We ran r2SCAN+rVV10 on BaLaCuS3 (space group Pnma) and found that its me* (DOS) is 0.79 m₀, its effective density of states in the conduction band at 300 K is 1.7e+19 cm^-3, its energy separation between the two lowest conduction bands is 0.15 eV, its hole effective mass is 2.1 m₀, its density-of-states mass md* for holes is 3.6 m₀ and its effective density of states at the valence band edge at 300 K is 1.7e+20 cm^-3.

When Sr2BrClF2 (space group P4mm) is calculated with r2SCAN, the me* (DOS) is 0.57 m₀, the effective density of states in the conduction band at 300 K is 1.1e+19 cm^-3, the energy separation between the two lowest conduction bands is 0.30 eV, the hole effective mass is 5.7 m₀, the density-of-states mass md* for holes is 8.2 m₀ and the effective density of states at the valence band edge at 300 K is 5.8e+20 cm^-3.

When Cs2WI2Cl4 (space group I4/mmm) is calculated with r2SCAN+U+rVV10, the me* (DOS) is 4.9 m₀, the effective density of states in the conduction band at 300 K is 2.7e+20 cm^-3, the energy difference from the first conduction band to the next with the same spin is 0.94 eV, the hole effective mass is 2.9 m₀, the density-of-states mass md* for holes is 3.7 m₀ and the effective density of states at the valence band edge at 300 K is 1.8e+20 cm^-3.

When AgPuTeSe (space group C2/m) is calculated with r2SCAN+rVV10, the me* (DOS) is 7.7 m₀, the effective density of states in the conduction band at 300 K is 5.3e+20 cm^-3, the energy difference from the first conduction band to the next with the same spin is 0.02 eV, the hole effective mass is 1.5 m₀, the density-of-states mass md* for holes is 1.9 m₀ and the effective density of states at the valence band edge at 300 K is 6.4e+19 cm^-3.

We ran r2SCAN+U on Na4Fe2O5 (space group P21/c) and found that its me* (DOS) is 0.73 m₀, its effective density of states in the conduction band at 300 K is 1.6e+19 cm^-3, its energy difference from the first conduction band to the next with the same spin is 0.25 eV, its hole effective mass is 4.8 m₀, its density-of-states mass md* for holes is 4.5 m₀ and its effective density of states at the valence band edge at 300 K is 2.4e+20 cm^-3.

We ran r2SCAN+U on Ca3V2Si4O14 (space group C2/c) and found that its me* (DOS) is 7.9 m₀, its effective density of states in the conduction band at 300 K is 5.6e+20 cm^-3, its energy difference from the first conduction band to the next with the same spin is 0.00 eV, its ΔE from CBM to opposite-spin CBM is 0.16 eV, its density-of-states mass md* for holes is 19 m₀ and its effective density of states at the valence band edge at 300 K is 2.1e+21 cm^-3.

We ran r2SCAN on Li12UN6 (space group R-3) and found that its me* (DOS) is 8.0 m₀, its effective density of states in the conduction band at 300 K is 5.6e+20 cm^-3, its energy separation between the two lowest conduction bands is 0.81 eV, its hole effective mass is 2.1 m₀, its density-of-states mass md* for holes is 3.5 m₀ and its effective density of states at the valence band edge at 300 K is 1.6e+20 cm^-3.

When KGd2CuS4 (space group Cmcm) is calculated with r2SCAN, the me* (DOS) is 1.1 m₀, the effective density of states in the conduction band at 300 K is 2.9e+19 cm^-3, the energy difference from the first conduction band to the next with the same spin is 0.00 eV, the hole effective mass is 1.1 m₀, the density-of-states mass md* for holes is 1.6 m₀ and the effective density of states at the valence band edge at 300 K is 5.1e+19 cm^-3.

When Rb2Pm2NpS6 (space group C2/m) is calculated with r2SCAN+rVV10, the me* (DOS) is 6.4 m₀, the effective density of states in the conduction band at 300 K is 4.1e+20 cm^-3, the energy difference from the first conduction band to the next with the same spin is 0.00 eV, the hole effective mass is 6.1 m₀, the density-of-states mass md* for holes is 7.6 m₀ and the effective density of states at the valence band edge at 300 K is 5.3e+20 cm^-3.

We ran r2SCAN+rVV10 on CePtSb (space group F-43m) and found that its me* (DOS) is 0.10 m₀, its effective density of states in the conduction band at 300 K is 8.5e+17 cm^-3, its energy difference from the first conduction band to the next with the same spin is 0.54 eV, its ΔE from CBM to opposite-spin CBM is 0.12 eV, its hole effective mass is 2.7 m₀ and its density-of-states mass md* for holes is 9.2 m₀.

We ran r2SCAN+rVV10 on Rb3Sc3NpS8 (space group R-3m) and found that its me* (DOS) is 6.3 m₀, its effective density of states in the conduction band at 300 K is 4e+20 cm^-3, its energy difference from the first conduction band to the next with the same spin is 0.05 eV, its hole effective mass is 8.5 m₀, its density-of-states mass md* for holes is 5.0 m₀ and its effective density of states at the valence band edge at 300 K is 2.8e+20 cm^-3.

When Tl2In2SnCl6 (space group C2/m) is calculated with r2SCAN+rVV10, the me* (DOS) is 0.47 m₀, the effective density of states in the conduction band at 300 K is 8e+18 cm^-3, the energy separation between the two lowest conduction bands is 0.80 eV, the hole effective mass is 1.3 m₀, the density-of-states mass md* for holes is 2.7 m₀ and the effective density of states at the valence band edge at 300 K is 1.1e+20 cm^-3.

We ran r2SCAN on SrCaMgSi2O7 (space group P21) and found that its me* (DOS) is 0.48 m₀, its effective density of states in the conduction band at 300 K is 8.2e+18 cm^-3, its energy separation between the two lowest conduction bands is 1.54 eV, its hole effective mass is 4.7 m₀, its density-of-states mass md* for holes is 8.4 m₀ and its effective density of states at the valence band edge at 300 K is 6.1e+20 cm^-3.

We ran r2SCAN+U on NASICON-type Na4Fe2(PO4)3 and found that its me* (DOS) is 16 m₀, its effective density of states in the conduction band at 300 K is 1.6e+21 cm^-3, its energy difference from the first conduction band to the next with the same spin is 1.76 eV, its density-of-states mass md* for holes is 25 m₀, its effective density of states at the valence band edge at 300 K is 3.1e+21 cm^-3 and its energy offset ΔE to the next same-spin valence band is 1.99 eV.

When Pb2CdNpO6 (space group P21/c) is calculated with r2SCAN, the me* (DOS) is 5.6 m₀, the effective density of states in the conduction band at 300 K is 3.3e+20 cm^-3, the energy difference from the first conduction band to the next with the same spin is 0.03 eV, the density-of-states mass md* for holes is 23 m₀, the effective density of states at the valence band edge at 300 K is 2.8e+21 cm^-3 and the energy offset ΔE to the next same-spin valence band is 0.24 eV.

When PdC10N2H10Cl2 (space group P-1) is calculated with r2SCAN+rVV10, the me* (DOS) is 12 m₀, the effective density of states in the conduction band at 300 K is 1e+21 cm^-3, the energy separation between the two lowest conduction bands is 0.18 eV, the density-of-states mass md* for holes is 24 m₀, the effective density of states at the valence band edge at 300 K is 3e+21 cm^-3 and the energy offset between the first and second valence bands is 0.07 eV.

When TlAgPuTe3 (space group Cmcm) is calculated with r2SCAN+rVV10, the me* (DOS) is 4.0 m₀, the effective density of states in the conduction band at 300 K is 2e+20 cm^-3, the energy difference from the first conduction band to the next with the same spin is 0.01 eV, the hole effective mass is 2.1 m₀, the density-of-states mass md* for holes is 5.3 m₀ and the effective density of states at the valence band edge at 300 K is 3e+20 cm^-3.

When LiRaRhF6 (space group P312) is calculated with r2SCAN, the me* (DOS) is 18 m₀, the effective density of states in the conduction band at 300 K is 1.9e+21 cm^-3, the energy separation between the two lowest conduction bands is 0.04 eV, the hole effective mass is 21 m₀, the density-of-states mass md* for holes is 20 m₀ and the effective density of states at the valence band edge at 300 K is 2.3e+21 cm^-3.

When Rb3NaBe2H8 (space group P-3m1) is calculated with r2SCAN, the me* (DOS) is 0.94 m₀, the effective density of states in the conduction band at 300 K is 2.3e+19 cm^-3, the energy separation between the two lowest conduction bands is 0.72 eV, the hole effective mass is 1.8 m₀, the density-of-states mass md* for holes is 2.4 m₀ and the effective density of states at the valence band edge at 300 K is 9.3e+19 cm^-3.

When Li4DyTm3S8 (space group R-3m) is calculated with r2SCAN, the me* (DOS) is 1.0 m₀, the effective density of states in the conduction band at 300 K is 2.7e+19 cm^-3, the energy separation between the two lowest conduction bands is 0.00 eV, the hole effective mass is 0.95 m₀, the density-of-states mass md* for holes is 2.8 m₀ and the effective density of states at the valence band edge at 300 K is 1.2e+20 cm^-3.

We ran r2SCAN+rVV10 on Li3Pb2USe6 (space group C2/m) and found that its me* (DOS) is 14 m₀, its effective density of states in the conduction band at 300 K is 1.3e+21 cm^-3, its energy difference from the first conduction band to the next with the same spin is 0.00 eV, its hole effective mass is 0.54 m₀, its density-of-states mass md* for holes is 0.70 m₀ and its effective density of states at the valence band edge at 300 K is 1.5e+19 cm^-3.

When LaCuNb2O7Cl (space group P4/mmm) is calculated with r2SCAN, the me* (DOS) is 5.0 m₀, the effective density of states in the conduction band at 300 K is 2.8e+20 cm^-3, the energy difference from the first conduction band to the next with the same spin is 0.38 eV, the hole effective mass is 1.2 m₀, the density-of-states mass md* for holes is 3.2 m₀ and the effective density of states at the valence band edge at 300 K is 1.4e+20 cm^-3.

We ran r2SCAN+U on Mn(AsF6)2 (space group I-42d) and found that its me* (DOS) is 0.91 m₀, its effective density of states in the conduction band at 300 K is 2.2e+19 cm^-3, its energy difference from the first conduction band to the next with the same spin is 0.71 eV, its density-of-states mass md* for holes is 20 m₀, its effective density of states at the valence band edge at 300 K is 2.2e+21 cm^-3 and its energy offset ΔE to the next same-spin valence band is 0.32 eV.

We ran r2SCAN+rVV10 on Ba3Ta2S8 (space group R-3m) and found that its me* (DOS) is 2.7 m₀, its effective density of states in the conduction band at 300 K is 1.1e+20 cm^-3, its energy separation between the two lowest conduction bands is 0.27 eV, its hole effective mass is 0.88 m₀, its density-of-states mass md* for holes is 1.8 m₀ and its effective density of states at the valence band edge at 300 K is 5.8e+19 cm^-3.

When C26H18F8N4O8 (space group P-1) is calculated with r2SCAN+rVV10, the me* (DOS) is 7.2 m₀, the effective density of states in the conduction band at 300 K is 4.9e+20 cm^-3, the energy separation between the two lowest conduction bands is 0.08 eV, the hole effective mass is 14 m₀, the density-of-states mass md* for holes is 12 m₀ and the effective density of states at the valence band edge at 300 K is 1e+21 cm^-3.

When Hf2Pt2InSb (space group I-42d) is calculated with r2SCAN, the me* (DOS) is 1.5 m₀, the effective density of states in the conduction band at 300 K is 4.6e+19 cm^-3, the energy separation between the two lowest conduction bands is 0.00 eV, the hole effective mass is 0.72 m₀, the density-of-states mass md* for holes is 2.3 m₀ and the effective density of states at the valence band edge at 300 K is 9e+19 cm^-3.

We ran r2SCAN+rVV10 on Cs2KGaCl6 (space group Fm-3m) and found that its me* (DOS) is 0.58 m₀, its effective density of states in the conduction band at 300 K is 1.1e+19 cm^-3, its energy separation between the two lowest conduction bands is 2.34 eV, its hole effective mass is 3.1 m₀, its density-of-states mass md* for holes is 10 m₀ and its effective density of states at the valence band edge at 300 K is 8.4e+20 cm^-3.

We ran r2SCAN on Y2GeMoO8 (space group I-4) and found that its me* (DOS) is 6.4 m₀, its effective density of states in the conduction band at 300 K is 4.1e+20 cm^-3, its energy separation between the two lowest conduction bands is 0.60 eV, its hole effective mass is 5.4 m₀, its density-of-states mass md* for holes is 15 m₀ and its effective density of states at the valence band edge at 300 K is 1.5e+21 cm^-3.

When SrCeBr6 (space group C2/m) is calculated with r2SCAN+rVV10, the me* (DOS) is 39 m₀, the effective density of states in the conduction band at 300 K is 6.2e+21 cm^-3, the energy separation between the two lowest conduction bands is 0.10 eV, the hole effective mass is 3.5 m₀, the in-plane mh* is 4.3 m₀ and the density-of-states mass md* for holes is 4.7 m₀.

When IrF5 (space group C2/c) is calculated with r2SCAN+rVV10, the me* (DOS) is 25 m₀, the effective density of states in the conduction band at 300 K is 3e+21 cm^-3, the energy difference from the first conduction band to the next with the same spin is 0.00 eV, the hole effective mass is 7.0 m₀, the density-of-states mass md* for holes is 13 m₀ and the effective density of states at the valence band edge at 300 K is 1.1e+21 cm^-3.

We ran r2SCAN on Pd2Sc2O7 (space group Fd-3m) and found that its me* (DOS) is 1.7 m₀, its effective density of states in the conduction band at 300 K is 5.8e+19 cm^-3, its energy separation between the two lowest conduction bands is 0.00 eV, its hole effective mass is 2.4 m₀, its density-of-states mass md* for holes is 7.2 m₀ and its effective density of states at the valence band edge at 300 K is 4.8e+20 cm^-3.

We ran r2SCAN+rVV10 on Cs2KGaP2 (space group Ibam) and found that its me* (DOS) is 0.24 m₀, its effective density of states in the conduction band at 300 K is 2.9e+18 cm^-3, its energy separation between the two lowest conduction bands is 0.14 eV, its hole effective mass is 1.3 m₀, its density-of-states mass md* for holes is 2.8 m₀ and its effective density of states at the valence band edge at 300 K is 1.2e+20 cm^-3.